Simulation summary

We ran HSE on the yttrium iridium oxide Y3IrO6 in R-3 and found that its theoretical minimum direct energy gap is 3.92 eV, its theoretical electronic band gap Eg with SOC included is 3.74 eV, its calculated density is 6.75 g/cm^3 and its energy above the lowest-energy combination of other phases is 40 meV/atom.
We ran HSE on H8Si9C4O15F6 in P1 and found that its theoretical minimum direct energy gap is 5.56 eV.
We ran HSE on BaZn2N2 in P-3m1 and found that its theoretical minimum direct energy gap is 1.82 eV, its theoretical electronic band gap Eg with SOC included is 1.81 eV, its calculated density is 6.70 g/cm^3 and its energy above the lowest-energy combination of other phases is 156 meV/atom.
We ran HSE on ordered Sb2Te0.5Se2.5 in C2/m and found that its theoretical minimum direct energy gap is 0.37 eV and its theoretical electronic band gap Eg with SOC included is 0.22 eV.
We ran HSE on HoOI in P4/nmm (remark: 4f levels left out) and found that its theoretical minimum direct energy gap is 4.74 eV and its theoretical electronic band gap Eg with SOC included is 4.17 eV.
We ran HSE on Ca3Al2As4 in Pnnm and found that its theoretical minimum direct energy gap is 1.41 eV and its theoretical electronic band gap Eg with SOC included is 1.33 eV.
We ran HSE on the rubidium lithium oxide RbLiO in P6_3/mmc and found that its theoretical minimum direct energy gap is 3.84 eV, its theoretical electronic band gap Eg with SOC included is 3.83 eV, its calculated density is 3.92 g/cm^3 and its energy above the lowest-energy combination of other phases is 130 meV/atom.
When AgCuBeGeS4 in I-4 is calculated with HSE, the theoretical minimum direct energy gap is 2.63 eV.
When Lu3Al3V2O12 in Ia-3d is calculated with HSE, the theoretical minimum direct energy gap is 3.19 eV and the theoretical electronic band gap Eg with SOC included is 3.19 eV.
When GdAg15Hg8CdGe7Te16Se16 in P1 is calculated with HSE, the theoretical minimum direct energy gap is 0.71 eV.
When 4H-GaAs in P63mc is calculated with HSE, the theoretical minimum direct energy gap is 1.36 eV and the theoretical electronic band gap Eg with SOC included is 1.24 eV. Experimentally, GaAs (cubic, F-43m) has a band gap of 1.4 eV (298 K). Experimentally, GaAs (zincblende, F-43m) has a band gap of 1.43 eV.
When Pb2ZnSi2O7 in C2/c is calculated with r²SCAN, the theoretical minimum direct energy gap is 3.75 eV.